Computed values

Calculations on a rutile (100) TiO2/SnO2 SL (stress-free P2 phase, 1/3 cation-plane repeat, a, b, c directions of ideal rutile) with GGA-PBEsol (remark: the same calculation in PBEsol on the r2SCAN+rVV10 structure missed its lab check) yield a high-frequency dielectric constant along a of 4.85, an electronic dielectric constant ε∞ along b of 4.86 and a high-frequency dielectric constant along c of 5.31.
With r2SCAN+rVV10, we obtain for the reaction Si-O + H2 → Si-H + H-O of one molecule with one Si-O bond in amorphous SiO2 (at one 1.65 Å bond picked for a low transition state, with the attacked Si bonded to 4 O, and the leaving O to 2 Si at an angle of 157° to the bond, before the molecule comes) (remark: a learned potential made the glass) a QTAIM charge of the attacked Si center of 3.27 e and a net Bader charge on the departing O of -1.64 e.
Calculations on TS(Ir(CH2CHCH2)(CO)3 + H2O → IrH(CH2CHCH2)(OH)(CO)3, gas-phase oxidative addition) (singlet PES) with ωB97X-D3(BJ) yield an unsigned imaginary frequency νi of 1423 cm^-1 and an overall charge on the first reactant's atoms by Hirshfeld (stockholder) partitioning of 0.14 e.
Calculations on a single Au adatom at an A step (with a square microfacet) of Cu(111) with transition-state theory on r2SCAN+rVV10 (remark: this method missed its lab check on barriers) yield a downhill hop rate across the step edge, per path, 25 °C of 7100 s⁻¹, a downhill hop rate across the step edge, per path, 100 °C of 320000 s⁻¹, a downhill hop rate across the step edge, per path, 250 °C of 2.5e+07 s⁻¹ and a downhill hop rate across the step edge, per path, 400 °C of 2.7e+08 s⁻¹.
Calculations on w-AlN:(Mg,O) with Mg substituting 4.17% of cations and O substituting 4.17% of anions (stress-free, one Al46Mg2N46O2 SQS, homogeneous ferroelectric reversal along the path through the layered-hexagonal nonpolar reference) with r2SCAN meta-GGA yield a ½ΔP on switching, c-axis component of 131.4 μC/cm².
With r2SCAN meta-GGA, we obtain for the H-vacancy pair (H_i–V_S) in 2H-WS2 (P63/mmc) (2H polytype, at the measured lattice, charge +1, C3v symmetry, local vibrational mode: the 2nd highest of 2, 2-fold degenerate) a fraction of the mode's kinetic energy localized on the defect's H atom of 0.99.
Calculations on the reaction Ti(N(CH3)2)2* → Ti(CH3NCH2)(N(CH3)2)* + H* on Si-terminated C54-TiSi2(111) with rev-vdW-DF2 (remark: this method missed its lab check; the barrier may be too low, as DFT didn't follow the whole path) yield an activation energy from the adsorbed reactant of 0.92 eV.
Calculations on the Hf(C6H5O7)(OH)3²⁻ ion in water solution (octahedral, singlet, ligand bound by 1 alcohol OH and 2 carboxyl O, protonated at coordinated alcohol O; ligand, in any protonation state: citrate) with ωB97M-V/SMD//B3LYP-D4 with 12 explicit outer waters yield an intrinsic atomic orbital charge summed over the explicit outer waters of -0.63 e.